DFT results

We ran PBEsol on amorphous Ti36Si24C40 (melt-quenched) (remark: some light atoms bonded to each other; not fully relaxed; a learned potential made the glass) and found that its typical nearest-neighbor distance r_NN among Si atoms is 2.43 Å, its characteristic distance from Si to its nearest Ti neighbour is 2.57 Å, its characteristic distance from Si to its nearest C neighbour is 1.91 Å, its typical nearest-neighbor distance r_NN among Ti atoms is 2.86 Å, its characteristic distance from Ti to its nearest C neighbour is 2.08 Å and its typical nearest-neighbor distance r_NN among C atoms is 1.46 Å.